DFT results

amorphous phase of In-Ga-Zn-O with 2:3:1 cation stoichiometry, O atom (bonded to 2 In and 1 Ga at 1.84 to 2.17 Å), defect-free, quenched sample 8 by r2SCAN with semicore states (remark: such values missed their lab check; a learned potential made the glass) => ¹⁷O quadrupole coupling constant (C_Q) 6.39 MHz
amorphous In-Ga-Zn oxide (In:Ga:Zn = 3:2:1), O atom (bonded to 3 In; 3.20 Å from the defect) at an O vacancy (charge 0; the missing O was bonded to 2 In and 2 Ga; nearest metals Ga at 1.7 Å, Ga at 1.8 Å, In at 2.0 Å, In at 2.4 Å and In at 3.5 Å) by HSE06 on r2SCAN geometries (remark: such values missed their lab check; a learned potential made the glass; includes a lasting rearrangement of the glass) => ¹⁷O quadrupole coupling constant (C_Q) 6.46 MHz
amorphous In-Zn oxide (In:Zn = 1:2), O atom (bonded to 1 In and 3 Zn; 3.09 Å from the defect) at an O vacancy (charge 0; the missing O was bonded to 2 In and 1 Zn; nearest metals Zn at 1.6 Å, In at 1.7 Å, In at 1.8 Å, In at 3.3 Å and Zn at 3.6 Å) by r²SCAN (remark: such values missed their lab check; a learned potential made the glass) => ¹⁷O quadrupole coupling constant (C_Q) -2.44 MHz, electric-field-gradient (EFG) asymmetry η 0.82
amorphous InGaO_x (In/Ga = 1/5), O atom (bonded to 3 Ga; 3.22 Å from the defect) at an O vacancy holding one H (charge +1; as H on metal; the missing O was bonded to 3 Ga; nearest metals Ga at 1.8 Å, Ga at 2.0 Å, Ga at 2.1 Å, Ga at 3.1 Å and Ga at 3.6 Å) by LAK on r2SCAN geometries (remark: such values missed their lab check; a learned potential made the glass) => ¹⁷O quadrupole coupling constant (C_Q) 5.56 MHz
amorphous GaZnO_x (Ga/Zn = 2/1), O atom (bonded to 1 Ga and 2 Zn; 2.75 Å from the defect) at an O vacancy holding two H (charge 0; as two H on metals; the missing O was bonded to 2 Ga and 1 Zn; nearest metals Ga at 2.0 Å, Zn at 2.0 Å, Ga at 2.3 Å, Ga at 3.2 Å and Ga at 3.2 Å) by HSE06 on r2SCAN geometries (remark: such values missed their lab check; a learned potential made the glass) => ¹⁷O quadrupole coupling constant (C_Q) 5.03 MHz
amorphous Ga2O3 (a-Ga2O3), O atom (bonded to 3 Ga; 3.82 Å from the defect) at interstitial H (charge -1; as a hydroxyl; nearest metals Ga at 2.5 Å, Ga at 2.6 Å, Ga at 3.1 Å, Ga at 3.1 Å and Ga at 3.2 Å) by HSE06 on r2SCAN geometries (remark: such values missed their lab check; a learned potential made the glass; metals trap two of the electrons; includes a lasting rearrangement of the glass) => ¹⁷O quadrupole coupling constant (C_Q) 6.19 MHz
amorphous InGaO_x (In/Ga = 1/2), O atom (bonded to 3 Ga; 2.44 Å from the defect) at an O vacancy with two H 3.5 and 4.1 Å away (charge 0; as two H on metals; the missing O was bonded to 1 In and 2 Ga; the metals nearest to the vacant site are Ga at 2.0 Å, In at 2.0 Å, Ga at 2.3 Å, In at 3.0 Å and In at 3.5 Å) by LAK on r2SCAN geometries (remark: such values missed their lab check; a learned potential made the glass) => ¹⁷O quadrupole coupling constant (C_Q) 3.79 MHz
amorphous In-Zn oxide (In:Zn = 2:1), O atom (bonded to 3 In; 3.44 Å from the defect) at interstitial H (charge -1; as H on metal; nearest metals Zn at 1.6 Å, Zn at 1.8 Å, Zn at 2.9 Å, In at 2.9 Å and In at 3.1 Å) by LAK on r2SCAN geometries (remark: such values missed their lab check; a learned potential made the glass; usually not the lowest form at this charge) => ¹⁷O quadrupole coupling constant (C_Q) 4.01 MHz